r²SCAN run on Mo₅Ge₃(110) slab (I4/mcm) finished: work function = 4.7 eV
r²SCAN run on Tb₃Pd₃Ga₈(100) slab (Imm2) finished: work function = 4.1 eV
r²SCAN run on Zr₄BN(101) slab (Imma) finished: work function = 4.2 eV
r²SCAN run on Ba₂IrO₆(331) slab (Fm3̄m) finished: work function = 5.3 eV
r²SCAN run on Hf₄TaN₄(001) slab (I4/m) finished: work function = 2.9 eV
r²SCAN run on Zr3InN (Cmcm), (010) surface finished: work function = 4.0 eV
r²SCAN run on Ta₃Co₂Sb₂(001) slab (I4/mmm) finished: work function = 4.2 eV
r²SCAN run on LuNiSi₂(110) slab (Cmcm), spin-restricted finished: work function = 3.5 eV
r²SCAN run on Au2TiAl (Fm-3m), (331) surface finished: work function = 4.5 eV
r²SCAN run on TiTa₂C₃(001) slab (Immm) finished: work function = 3.5 eV
r²SCAN run on TmRu (Pm-3m), (310) surface finished: work function = 3.4 eV
r²SCAN run on Cr₇Nb₅O₂₄(100) slab (Cmm2) finished: work function = 6.1 eV
r²SCAN run on Cu3SeBr2 (Imm2), (010) surface finished: work function = 5.3 eV
r²SCAN run on LiAuAl₂(100) slab (Fm3̄m) finished: work function = 3.4 eV
r²SCAN run on NaYPt6Au2B2 (P6/mmm), (10-12) surface finished: work function = 4.6 eV
r²SCAN run on Ti₂Pt₂AlSb(100) slab (P4̄m2) finished: work function = 4.1 eV